DFT results

formula	system	method	remark	log10 of the site-normalised net rate (s⁻¹) at 150 °C, parallel reactions not considered	log10 of the site-normalised net rate (s⁻¹) at 250 °C, parallel reactions not considered	log10 of the site-normalised net rate (s⁻¹) at 350 °C, parallel reactions not considered	log10 of the site-normalised net rate (s⁻¹) at 450 °C, parallel reactions not considered
SiOCH, modeled as methylated amorphous SiO2 with 2.8 Si-CH3 and 1.4 OH per nm²	reaction OH* + PhPO3H2 → C6H6O3P* + H2O (PhPO3H2 = phenylphosphonic acid), surface cell area 1.45 nm², p = 10 Pa	transition-state theory on ωB97M-V//r2SCAN+rVV10	r2SCAN+rVV10 missed its lab check on sticking probabilities; one patch of a glass that a learned potential made; the slab may have a lower form	-10.3	-7.5	-6.6	-6.0